rev-vdW-DF2//r²SCAN+rVV10 predicts that monolayer MoS₂ with 5.7 × 10¹⁴ cm⁻² of adsorbed oxygen (1.40 nm^2 surface supercell) (remark: a rebuilt layer, which a real surface needn't reach) has a vacuum level shift relative to the unmodified surface, referenced to the electrostatic potential deep in the slab of 1.68 eV.
optB86b-vdW predicts that an anti-aligned SnS₂-on-GaS bilayer in the AbbA AcB registry (sites labeled bottom to top, uppercase for anions and lowercase for cations, strained to the same lattice parameter) (remark: not checked against measurements; sensitive to the choice of valence shells) has an E − E(AbbA BaC) of 69.35 meV per unit cell and an interlayer spacing d (between the facing atomic planes) of 3.692 Å.
PBE0-D3(BJ)//ωB97X-D3(BJ) gives the gas-phase dissociative electron attachment e⁻ + InH(NH3) → In(NH3) + H⁻ (remark: not checked against measurements) a thermochemical threshold Eth(0 K) of 1.87 eV.
rev-vdW-DF2 gives cleavage of CH₃NC(CH₂)NCH₃* into CH₃NCCH₂* and CH₃N* on IrSi(011) terminated by Si (axis convention b < a < c) (remark: not checked against measurements) a reaction energy E_rxn, non-interacting separate adsorbates of 0.21 eV.
rev-vdW-DF2 predicts that the reaction HCOOH* + I* → HCOO* + HI* on Mo(111) (remark: not checked against measurements) has a reaction energy E_rxn, non-interacting separate adsorbates of 1.36 eV.
TASK gives Hf2PbC (P63/mmc) (remark: not checked against measurements) a ballistic conductance per unit area across the (0001) plane of 0.252 ×10¹⁵ S/m², a ballistic conductance per unit area across the (101̄0) plane of 0.678 ×10¹⁵ S/m², a ballistic conductance per unit area across the (112̄0) plane of 0.684 ×10¹⁵ S/m², a ballistic conductance per unit area across the (101̄1) plane of 0.670 ×10¹⁵ S/m² and a ballistic conductance per area, mean over all planes of 0.573 ×10¹⁵ S/m².
r²SCAN gives interstitial O in a heterostructure of monoclinic HfO₂(001) between Ti₃AlC(001) electrodes (depth in electrode 4.1 Å (from interface 1), sheet density 7.5×10¹³ cm⁻²) (remark: one site in one model; only its sign was checked against measurements) a change in electron barrier height, ΔΦB,n (positive = higher EWF) of -0.01 eV.
rev-vdW-DF2//r²SCAN+rVV10 predicts that atomic Cl adsorbed on hydroxylated wurtzite ZnO(10-10), with 3.0 terminal OH, 3.0 bridging OH and 3.0 H2O per nm² (adsorbate surface density 0.75 × 10¹⁸ m⁻²) (remark: not checked against measurements) has an adsorbate binding energy Eb (more negative = stronger binding) of -1.11 eV and an Ead referenced to 0.5 Cl₂ of 0.31 eV.
r²SCAN-D4//PBE0-D3(BJ) gives the gas-phase reaction Ir(tfac)3 → Ir(tfac)2 + tfac (tfac: trifluoroacetylacetonato) (remark: not checked against measurements) an enthalpy of bond dissociation at 298 K of 327.0 kJ mol⁻¹.
PBEsol gives antipolar orthorhombic (Pbca) HfO2 with Si on 6.25% of the cation sites, with the dopants filling adjacent cation planes in turn, normal to the polar phase's b axis (stress-free, Hf30Si2O64 cell) (remark: not checked against measurements) a shortest cell edge in the pseudocubic setting of 4.978 Å, an intermediate pseudo-cubic cell parameter of 5.038 Å and a largest of the three pseudocubic cell lengths of 5.183 Å.
HSE06 on r²SCAN geometries gives an In atom (neighbours O at 2.03, 2.18, 2.19, 2.20, 2.23 and 2.28 Å; nearest metal Ga at 3.11 Å; 4.41 Å from the defect) at an O vacancy holding one H (charge 0; as H on metal; the missing O was bonded to 2 In and 1 Ga; nearest metals In at 2.0 Å, Zn at 2.2 Å, Zn at 2.6 Å, Zn at 2.7 Å and Ga at 2.9 Å) in non-crystalline InGaZnO₄ formed by cooling at 270 kelvin per picosecond (remark: a learned potential made the glass; it may ionize in a larger cell) a local s spin magnetization inside the PAW sphere of 0.004 electrons, a p-orbital spin population in the atom's PAW sphere of 0.002 electrons and a d contribution to the atomic spin moment inside the PAW sphere of 0.001 electrons.
HSE06 on r²SCAN geometries gives an O atom (bonded to 4 Ga; 3.27 Å from the defect) at an O vacancy (charge +2; the missing O was bonded to 2 Ga and 1 Zn; nearest metals Ga at 2.0 Å, Zn at 2.4 Å, Ga at 2.9 Å, Ga at 3.0 Å and Ga at 3.1 Å) in amorphous gallium-zinc oxide (5:1 Ga:Zn) (remark: such values missed their lab check; a learned potential made the glass; includes a lasting rearrangement of the glass) a C_Q (e²qQ/h) of ¹⁷O of 3.07 MHz.
DD-PBE0 on HSE06 geometries gives an Au substitutional on Hf in baddeleyite-type HfO₂ (charge 0, spin 1/2, about C1 symmetry, nucleus: Hf with 7 O at 2.07 to 2.16 Å, 2.07 Å from the atom with the most spin) (remark: this charge is never the stable one) a spin-up minus spin-down electron count in the atom's Voronoi cell of -0.016 electrons.
LC-ωPBE-D3(BJ)/SMD//B3LYP-D4 gives the aqueous cleavage of the Si-Si bond of SiH(OH)-SiH2 in the ring SiH(OH)(SiH2)3 (a cluster model of amorphous silicon) by HF (extra explicit waters: 3, etchant: 1 M, mechanism: associative) (remark: this method missed its lab check) a G(reactant complex) − G(separated reactants) at 25 °C of 20.0 kJ mol⁻¹, a free energy of TS1 (Si–F formation with H transfer) relative to the isolated reactants at 25 °C of 57.0 kJ mol⁻¹, a free-energy difference at 25 °C (first intermediate, an adduct, minus separated reactants) of 46.0 kJ mol⁻¹, a ΔG(TS2, Si–Si cleavage) vs. separated reactants at 25 °C of 65.2 kJ mol⁻¹, a ΔG of the second intermediate vs. separated reactants (bond broken, new group bound to the center, 25 °C) of 29.0 kJ mol⁻¹ and a G_rel of the product complex (25 °C, reference: infinitely separated reactants) of -128.6 kJ mol⁻¹.
r²SCAN+rVV10 predicts that a 2-atom Au cluster on θ-TaN(0001), with a full layer of NH in the places of the next N (unreacted with the surface) (remark: this method missed its lab check; the slab's magnetism may be an artefact; an idealized termination) has an energy of the heaped or upright form less the flat-lying form of -0.36 eV.
CCSD(T)//ωB97X-D3(BJ) gives the gas-phase dissociative electron attachment e⁻ + nPrSH → CH3CH2CHSH + H⁻ (parent molecule: 1-propanethiol) (remark: not checked against measurements) a thermochemical threshold Eth(0 K) of 3.26 eV.
ωB97M-V//PBE0-D3(BJ) gives the gas-phase reaction Rh2Cl2(CO)4 → Rh2Cl2(CO)3 + CO (remark: not checked against measurements) a reaction enthalpy at 298 K of 191.0 kJ mol⁻¹.
RPBE on r²SCAN+rVV10 geometries predicts that one Y atom on free-standing monolayer 1H-MoS2 with one Mo vacancy (remark: not checked against measurements; leaving the opening costs more) has a through-plane migration barrier across the sheet from the deepest site of 3.18 eV.
ωB97M-V/C-PCM//B3LYP-D4 gives the aqueous cleavage of the Ga-O bond of Ga(OH)2(H2O)-OSi(OH)3 (a cluster model of a silicate of Ga) by acid hydrolysis with H3O⁺ (3 extra explicit H2O, [etchant] = 1 M, hydrolysis pathway) (remark: this method missed its lab check; the change with temperature is unreliable; the metal has fewer neighbors than in many solids, so may react far more easily than its film; the metal may hold too few waters; ωB97M-V's barriers on metals are below measured ones; forms with a further bridge, which can be much lower, were left out) a lg(k/s⁻¹) per bond from Eyring theory at 80 °C and c(etchant) = 1 mol/L of 8.6 and a lg(k/s⁻¹) per bond from Eyring theory at 160 °C and c(etchant) = 1 mol/L of 7.1.
RPBE//rev-vdW-DF2 predicts that the reaction PH3* → PH2* + H* on Al-terminated RuAl(100) (remark: further bonds break past the saddle) has an activation barrier relative to the adsorbed reactant of 0.57 eV and a TS energy vs. gas-phase reactant of 0.43 eV.
HSE06 predicts that interstitial H near the interface of SiO₂ with the polar 4H-SiC faces, (0001) and (000-1) (2.0 Å into the amorphous SiO2 from interface 2, the C face, (000-1), of 4H-SiC against SiO2, bonded to 1 O at charge +1, bonded to 1 C at charge -1) (remark: one site in one model; its depth differs with its charge) has a net spin moment, q = -1 of 0.00 Bohr magnetons, a nearest-neighbor distance of the H atom, to C, charge state -1 of 1.093 Å and a q_IAO(H), charge state -1 of 0.20 e.
ωB97M-V//ωB97X-D3(BJ) gives the gas-phase reaction Si(CH3)3(NHSi(CH3)3) + Si(NH2)4 → Si(CH3)3(NH2) + Si(CH3)3(NHSi(NH2)3) (second reactant: a molecular model of an amino group; surface modeled: silicon nitride) (remark: not checked against measurements) an enthalpy of reaction at 298 K of 1.2 kJ mol⁻¹, a ΔG_rxn (100 °C, 1 bar) of -7.1 kJ mol⁻¹, a ΔG_rxn (200 °C, 1 bar) of -9.3 kJ mol⁻¹, a ΔG_rxn (300 °C, 1 bar) of -11.4 kJ mol⁻¹ and a ΔG_rxn (400 °C, 1 bar) of -13.5 kJ mol⁻¹.
PBE0-D3(BJ)//ωB97X-D3(BJ) gives the gas-phase dissociative electron attachment e⁻ + Se(NHMe)2 → Se(NHMe) + NHMe⁻ (remark: not checked against measurements) a thermochemical threshold Eth(0 K) of 1.74 eV.
r²SCAN gives an extra Ir atom in amorphous TiB2 (relaxed from the largest voids, mean over sites) (remark: a learned potential made the glass) a net Bader charge on Ir in the relaxed resting position of -0.74 e, a volume of the Bader basin of Ir at its resting site of 17.6 Å^3, a μ(Ir) at the equilibrium site of 0.0 Bohr magnetons and an equilibrium distance between Ir and the closest atom of 2.11 Å.